Calculations on an oxygen interstitial (O_i) in orthorhombic LaV2O6(IO3) (#57) with r²SCAN with HSE06 band edges yield a (+2/+1) charge transition level above the VBM of 1.05 eV, a (+2/+1) charge transition level below the CBM of 2.90 eV, a (+1/0) charge transition level above the VBM of 1.13 eV and a (+1/0) charge transition level below the CBM of 2.83 eV.
Calculations on orthorhombic potassium silver carbonate (KAgCO3) (#73) (at a temperature of 300 K) with r²SCAN yield a frequency at which the normalised accumulated lattice thermal conductivity for 100 nm crystallites reaches 90% of 142 cm^-1.
With HSE06 with spin–orbit coupling, we obtain for electrons in Zn5Se4S (P3m1) a thermoelectric power (TEP) at 600 K with doping of 1e+18 per cubic centimetre of -341 uV/K, a thermoelectric power (TEP) at 600 K with doping of 1e+19 per cubic centimetre of -156 uV/K and a thermoelectric power (TEP) at 600 K with doping of 1e+20 per cubic centimetre of -51 uV/K.
Calculations on holes in BaZrF6 (P21/c) with HSE06 with spin–orbit coupling (remark: The holes are so heavy that they may hop rather than move in bands, which the calculation assumes) yield a thermoelectric power (TEP) at room temperature with doping of 1e+18 per cubic centimetre of 759 uV/K, a thermoelectric power (TEP) at room temperature with doping of 1e+19 per cubic centimetre of 561 uV/K, a thermoelectric power (TEP) at room temperature with doping of 1e+20 per cubic centimetre of 364 uV/K and a thermoelectric power (TEP) at room temperature with doping of 1e+21 per cubic centimetre of 178 uV/K.
With r²SCAN, we obtain for cubic La12Co6Sb (#204) a mean spins by Hirshfeld partitioning (Co) of 0.77 μB.
With r²SCAN with spin–orbit coupling, we obtain for monoclinic Sr2CdUO6 (#14) an intrinsic thermopower at 900 K with a scattering rate proportional to the density of states of 1092 uV/K.
With r²SCAN, we obtain for tetragonal SrIr4Ga2Ge4 (#121) an Ir quadrupolar coupling magnitude of 294 MHz and a highest Ir NQR frequency of 148 MHz.
With r²SCAN, we obtain for monoclinic Ca2InN2 (#12) an enthalpy of formation of -0.68 eV/atom.